{"compound": "Si-I", "system": "Br_{Si} defect, charge +2, 1 unpaired electron, no free-carrier scattering", "method": "PBEsol (partly with r2SCAN force constants) + T-matrix and Boltzmann transport", "remark": "the same calculation in r2SCAN missed its lab check on dopants that give free carriers; leaves out scattering by the defect's spin or reorientation; rough, as it's largely extrapolated to long waves; from a small supercell, whose images affect the defect strongly", "phononic thermal conductivity at 300 K with 1 × 10²¹ defects per cubic centimetre [W/mK]": 18.4}